At the r2SCAN+rVV10 level, Si5H8Cl4 [I-4] shows an in-plane (ab) hole effective mass of 1.1 m_0 and a hole effective mass along c of 2.8 m_0.

According to r2SCAN+rVV10, C5H5ClN2 [P21/c] has a hole effective mass along c of 1.5 m_0, an effective mass of holes in the b direction of 5.8 m_0 and a m*_h,a of 12 m_0.

At the r2SCAN meta-GGA level, PaNH2 [Pmmn] shows a m*_h,a of 0.30 m_0, an effective mass of holes in the b direction of 0.33 m_0 and a hole effective mass along c of 1.0 m_0.

At the r2SCAN+rVV10 level, Cs8Sb2Te [Immm] shows an effective mass of holes in the b direction of 1.2 m_0, a m*_h,a of 1.4 m_0 and a hole effective mass along c of 4.3 m_0.

According to r2SCAN+U, Ca5CoO6 [C2/m] has a m_h at 17° to [001] of 2.0 m_0, a hole effective mass at 17° from the normal to the bc plane of 4.9 m_0 and an effective mass of holes in the b direction of 6.1 m_0.

According to r2SCAN+rVV10, BiGaS3 [Ama2] has a m*_h,a of 0.69 m_0, an effective mass of holes in the b direction of 2.1 m_0 and a hole effective mass along c of 3.0 m_0.

According to r2SCAN meta-GGA, NaNdTiO4 [P4/nmm] has an in-plane (ab) hole effective mass of 3.4 m_0 and a hole effective mass along c of 38 m_0.

According to r2SCAN+rVV10, GaSF [Pmn21] has an effective mass of holes in the b direction of 0.75 m_0, a hole effective mass along c of 3.4 m_0 and a m*_h,a of 7.5 m_0.

According to r2SCAN meta-GGA, Ba2GaTaO6 [R-3m] has an in-plane (ab) hole effective mass of 3.3 m_0 and a hole effective mass along c of 5.8 m_0.

At the r2SCAN meta-GGA level, KZn2(HPO4)(PO4) [P-1] shows a hole effective mass at 15° from the normal to the ac plane of 3.6 m_0 and a hole effective mass m_h* at 10° from [100] of 10 m_0.

According to r2SCAN meta-GGA, AgPdTi2F11 [C2/m] has an effective mass of holes in the b direction of 1.7 m_0.

According to r2SCAN+rVV10, La2GeBr2 [R-3m] has an in-plane (ab) hole effective mass of 1.2 m_0 and a hole effective mass along c of 25 m_0.